First-principles data

transition-state theory on r2SCAN+rVV10 with PBEsol's prefactor predicts that a single Nb adatom at a close-packed step of V(110) (remark: this method missed its lab check on barriers; the prefactor is assumed, and may be tenfold off) has a per-path rate constant for interlayer exchange down the step at 25 °C of 2.7e+07 s⁻¹, a per-path rate constant for interlayer exchange down the step at 100 °C of 2.5e+08 s⁻¹, a per-path rate constant for interlayer exchange down the step at 250 °C of 3.3e+09 s⁻¹ and a per-path rate constant for interlayer exchange down the step at 400 °C of 1.4e+10 s⁻¹.
transition-state theory on RPBE with PBEsol's prefactor predicts that a single Ir adatom at an A step (with a square microfacet), with Ni in every second site of its edge, of Ir(111) (remark: the same calculation in r2SCAN+rVV10 missed its lab check on barriers; the adatom is metastable, as it's lower once it enters or rearranges the surface; the added element's arrangement is assumed; the prefactor is assumed, and may be tenfold off) has a per-path rate constant for interlayer exchange down the step at 25 °C of 1.1e+08 s⁻¹, a per-path rate constant for interlayer exchange down the step at 100 °C of 8.6e+08 s⁻¹, a per-path rate constant for interlayer exchange down the step at 250 °C of 9e+09 s⁻¹ and a per-path rate constant for interlayer exchange down the step at 400 °C of 3.3e+10 s⁻¹.
transition-state theory on r2SCAN+rVV10 gives a lone Co adatom on stepped Au(111) at the B step (triangular microfacet) (remark: this method missed its lab check on barriers; the prefactor is assumed, and may be tenfold off; only a scale, as the barrier is under 3 kT) a per-path rate constant for interlayer exchange down the step at 25 °C of 8.7e+10 s⁻¹, a per-path rate constant for interlayer exchange down the step at 100 °C of 1.6e+11 s⁻¹, a per-path rate constant for interlayer exchange down the step at 250 °C of 3.1e+11 s⁻¹ and a per-path rate constant for interlayer exchange down the step at 400 °C of 4.5e+11 s⁻¹.
transition-state theory on PBEsol predicts that an isolated Rh adatom at an Bi-alloyed A-type step edge on Rh(111) (Bi in alternate edge sites) (remark: the same calculation in r2SCAN+rVV10 missed its lab check on barriers; the adatom is metastable, as it's lower once it enters or rearranges the surface; the added element's arrangement is assumed; the prefactor is assumed, and may be tenfold off) has a per-path rate constant for interlayer exchange down the step at 25 °C of 1.5e+08 s⁻¹, a per-path rate constant for interlayer exchange down the step at 100 °C of 1.2e+09 s⁻¹, a per-path rate constant for interlayer exchange down the step at 250 °C of 1.2e+10 s⁻¹ and a per-path rate constant for interlayer exchange down the step at 400 °C of 4.3e+10 s⁻¹.
transition-state theory on RPBE with PBEsol's prefactor gives a single Ag adatom at an A step (with a square microfacet) of Pd(111) (remark: the same calculation in r2SCAN+rVV10 missed its lab check on barriers; the slab's magnetism may be an artefact; the prefactor is assumed, and may be tenfold off) a per-path rate constant for interlayer exchange down the step at 25 °C of 79 s⁻¹, a per-path rate constant for interlayer exchange down the step at 100 °C of 9100 s⁻¹, a per-path rate constant for interlayer exchange down the step at 250 °C of 2e+06 s⁻¹ and a per-path rate constant for interlayer exchange down the step at 400 °C of 4.1e+07 s⁻¹.
transition-state theory on RPBE with r2SCAN+rVV10's prefactor gives a single Mn adatom at an A step (with a square microfacet) of Ag(111) (remark: the same calculation in r2SCAN+rVV10 missed its lab check on barriers; the adatom is metastable, as it's lower once it enters or rearranges the surface; the prefactor is assumed, and may be tenfold off) a per-path rate constant for interlayer exchange down the step at 25 °C of 1.8e+10 s⁻¹ and a per-path rate constant for interlayer exchange down the step at 100 °C of 4.4e+10 s⁻¹.
transition-state theory on RPBE gives a single Ti adatom at a close-packed step of Ni(100) (remark: the same calculation in r2SCAN+rVV10 missed its lab check on barriers; the prefactor is assumed, and may be tenfold off) a per-path rate constant for interlayer exchange down the step at 25 °C of 56000 s⁻¹, a per-path rate constant for interlayer exchange down the step at 100 °C of 2e+06 s⁻¹, a per-path rate constant for interlayer exchange down the step at 250 °C of 1.2e+08 s⁻¹ and a per-path rate constant for interlayer exchange down the step at 400 °C of 1.1e+09 s⁻¹.
transition-state theory on PBEsol predicts that a lone Co adatom on stepped Ti(0001) at the B step (triangular microfacet) (remark: the same calculation in r2SCAN+rVV10 missed its lab check on barriers; the program warned about an electronic state; the prefactor is assumed, and may be tenfold off) has a per-path rate constant for interlayer exchange down the step at 25 °C of 2.4e+08 s⁻¹, a per-path rate constant for interlayer exchange down the step at 100 °C of 1.6e+09 s⁻¹, a per-path rate constant for interlayer exchange down the step at 250 °C of 1.4e+10 s⁻¹ and a per-path rate constant for interlayer exchange down the step at 400 °C of 4.7e+10 s⁻¹.